Calculations on SrP2Se6 in I4/mcm with r²SCAN yield a formation enthalpy of -0.62 eV per atom.
With r²SCAN, we obtain for Pd5Ni in C2/m a formation enthalpy of 0.00 eV per atom.
With SCAN, we obtain for PbMn4As2 in P63/mmc a largest atom-resolved magnetic moment of 3.88 Bohr magnetons, a net magnetization of 0.00 T, an abs((N_↑ − N_↓)/(N_↑ + N_↓)) at EF of 0.00 % and a magnetic energy difference ΔE = E_other − EFM (lowest-energy other order) of -141 meV per magnetic atom.
Calculations on Zr3BN5 in P21/m with r²SCAN yield a volume per atom of 11.8 Å³ per atom.
With r²SCAN, we obtain for the (120) surface plane of As4Te4 in P21/c an ionization energy of 4.84 eV.
Measurements on PbTiO3 (P4mm) find a Young's modulus of 81 GPa (298 K). With r²SCAN+rVV10, we obtain for pre-perovskite PTO in I4/m a shear modulus G of 46 GPa and an elastic modulus of 114 GPa.
With r²SCAN+rVV10, we obtain for Zr2OSe3 in P4/nmm a formation enthalpy of -1.95 eV per atom.
Calculations on Mn2AlSn3Si3 in Cmcm with r²SCAN yield a volume per atom of 17.9 Å³ per atom.
With r²SCAN, we obtain for Hf5Fe2Cu in P4/mmm a ρ of 12.73 g/cc, an energy relative to competing phases of 71 meV atom⁻¹, a cohesive energy of 5.71 eV per atom and an electronic DOS g(EF) of 0.63 per eV per atom.
With r²SCAN+rVV10, we obtain for ZnBaSbTe4 in Pnnm a formation enthalpy of -0.76 eV per atom.
Calculations on strontium diazenide (SrN2) in C2/c with r²SCAN yield a magnetic moment of 0.00 μB/atom.
Calculations on Ir4Co13B2 in Cmmm with r²SCAN yield a magnetic moment of 1.43 μB/atom.
Calculations on SrHf2O5 in P1 with PET-MAD, harmonic, on a structure that the potential relaxed and DFT didn't yield a frequency of the softest zone-centre optic mode with a machine-learning interatomic potential (negative when imaginary) of 21 1/cm, a MLIP highest zone-center phonon frequency without the non-analytical correction of 834 1/cm, a lowest phonon frequency at cell-doubling wavevectors from a machine-learning potential (negative if imaginary) of 8 1/cm, a most negative phonon frequency (MLIP, 0 if no imaginary modes) of 0 1/cm, a maximum phonon frequency (machine-learning potential) of 844 1/cm and a mean phonon frequency ⟨ω⟩ (MLIP) of 315 1/cm.
With r²SCAN, we obtain for GaZnCo4MoTa in P4/mmm an energy relative to competing phases of 34 meV atom⁻¹ and an electronic DOS g(EF) of 0.20 per eV per atom.
With derived from diffusion Monte Carlo on cohesion (with LDA's fixed nodes) and from the RPA on formation and cohesion (on r²SCAN's orbitals), we obtain for 3C-silicon carbide a RPA underestimation of the cohesive energy of 0.35 eV per atom.
In experiments on Nb3Si (Ti3P type, P42/n), the density is 7.53 g/cm³. Calculations on A15 Nb3Si with r²SCAN yield a ρ of 7.69 g/cc, an energy relative to competing phases of 84 meV atom⁻¹, a cohesive energy of 6.40 eV per atom and an electronic DOS g(EF) of 1.30 per eV per atom.